1. insertion reaction RhCl3 + SiCl2 → Rh(SiCl3)Cl2 in the gas phase: collision theory for hard spheres 5 Å across (remark: not checked against measurements; no saddle was found, and the real rate may be far lower; may be far slower at low pressure) upper-bound log₁₀[k<sub>∞</sub>(100 °C)/(cm³ molec⁻¹ s⁻¹)] -9.6, upper-bound log₁₀[k<sub>∞</sub>(200 °C)/(cm³ molec⁻¹ s⁻¹)] -9.5, upper-bound log₁₀[k<sub>∞</sub>(300 °C)/(cm³ molec⁻¹ s⁻¹)] -9.5, upper-bound log₁₀[k<sub>∞</sub>(400 °C)/(cm³ molec⁻¹ s⁻¹)] -9.4